Computed values

r2SCAN meta-GGA gives Hf2Ir5Be2Al [P4/mbm] a compression modulus of 249 GPa.

r2SCAN meta-GGA gives Lu$_2$O$_7$Si$_2$ [P2$_1$/c, #14] a compression modulus of 153 GPa.

r2SCAN meta-GGA gives Sc2Ti [P6/mmm] a spin polarization P of the electric current (P < 0 for minority spin) of 0.00 %, a lowest plasma frequency ω$_p$ along any direction of 3.53 eV, a free-carrier plasma frequency along the direction where it is highest of 4.45 eV, a bulk resistivity times mean free path, ρ$_{0λ}$ of 9.7 10⁻¹⁶ Ω m², a ρ$_{0λ}$ along the optimal transport axis of 7.6 10⁻¹⁶ Ω m² and a worst-axis ρλ product of 11.2 10⁻¹⁶ Ω m².

Boltzmann equation in the hybrid HSE06 predicts that Sr2Al2TiGeO6(BO3)2 [P-3] (temperature: 300) has an average lattice thermal conductivity at room temperature from the Boltzmann transport equation (HSE06) of 5.23 W/(m·K), a smallest principal value of the lattice thermal conductivity tensor at room temperature (HSE06) of 1.82 W/(m·K), a ratio of the largest to the smallest principal lattice thermal conductivity at room temperature calculated with the HSE06 hybrid functional of 3.8, a HSE06 average phonon linewidth-to-frequency ratio at room temperature of 1.9 % and a relative coherence contribution to the lattice thermal conductivity at room temperature (BTE, HSE06) of 9.61 %.

r2SCAN meta-GGA gives B$_3$Ga$_3$H$_3$O$_{12}$Y [R3, #146] a theoretical density of 4.44 g/cm3, an energy relative to competing phases of 45 meV per atom and an E$_{coh}$ of 5.54 eV/atom.

r2SCAN, from the elastic constants predicts that MgO$_6$SrTe$_2$ [Pnma, #62] has a longitudinal elastic wave velocity of the polycrystalline aggregate of 3.50 km s⁻¹, a v$_t$ (polycrystal) of 2.01 km s⁻¹ and a Debye temperature θ$_D$ calculated from elastic constants of 252 K.

r2SCAN+rVV10 predicts that Ga2Sb2Te5 [P-3m1] has a theoretical density of 5.88 g/cm3, an energy relative to competing phases of 13 meV per atom and an E$_{coh}$ of 2.91 eV/atom.

r2SCAN meta-GGA predicts that As$_4$Ba$_4$Pd$_3$Si$_{16}$ [P-43n, #218] has a formation energy from the elements of -0.38 eV/atom.

r2SCAN meta-GGA gives Ag$_2$AsCuS$_4$ [I-42m, #121] (temperature: 300) a c-axis κ$_{lat}$ at room temperature from first-principles Boltzmann transport (r²SCAN) of 0.51 W/(m·K).

AMSET without the carriers' screening of phonons (r2SCAN's bands fitted to HSE06's, with spin-orbit coupling) predicts that CsSbSn [P3m1, #156] (temperature: 600, bands: hse06, carriers: holes, doping: 19) has a hole mobility at 600 K (AMSET) of 136 cm²/Vs, an AMSET hole mobility along the second-best axis at 600 K of 94 cm²/Vs, a relative contribution of polar optical phonons to hole scattering in the pure crystal at 600 K of 93 %, an intrinsic hole–polar-phonon scattering rate at 600 K of 53.6 per ps, an AMSET-calculated mobility at 600 K for a hole concentration of 10¹⁹ cm⁻³ of 97 cm²/Vs and a σ (p = 10¹⁹ cm⁻³, 600 K, AMSET) of 157 S/cm.

HSE06 hybrid DFT predicts that Br$_3$In [P-3, #147] has a calculated smallest direct gap of 3.17 eV.

r2SCAN+rVV10 gives ScTe$_4$ [P4/mcc, #124] a theoretical density of 5.91 g/cm3, an energy relative to competing phases of 67 meV per atom, an E$_{coh}$ of 3.50 eV/atom and a density of states at the Fermi level of 0.36 per eV per atom.

r2SCAN+U gives BrF$_5$MoTl$_3$ [Cm, #8] a volume per atom of 22.0 Å³/atom.

AMSET without the carriers' screening of phonons (r2SCAN's bands fitted to HSE06's, with spin-orbit coupling) gives AgCuZn2Au2Si2Te8 [P-4] (temperature: 600, bands: hse06, carriers: holes, doping: 19) a hole mobility at 600 K (AMSET) of 64 cm²/Vs, an AMSET hole mobility along the second-best axis at 600 K of 61 cm²/Vs, a relative contribution of polar optical phonons to hole scattering in the pure crystal at 600 K of 95 %, an intrinsic hole–polar-phonon scattering rate at 600 K of 56.0 per ps, an AMSET-calculated mobility at 600 K for a hole concentration of 10¹⁹ cm⁻³ of 51 cm²/Vs and a σ (p = 10¹⁹ cm⁻³, 600 K, AMSET) of 81 S/cm.

r2SCAN+rVV10 predicts that HgZn2AsI3 [Pmm2] has a net magnetic moment μ of 0.00 μB/atom.

G0W0@r2SCAN gives AlGeO3 [C2/m] a hole complexity factor (G0W0) of 2.4, a G0W0 hole effective mass along the lightest direction of 0.77 m0, a G₀W₀ quasiparticle hole mass in the direction of largest mass of 2.63 m0, an assured p-type complexity factor calculated with G0W0 of 1.9 and an assured DOS mass m$_d$* for holes from G₀W₀ of 2.35 m0.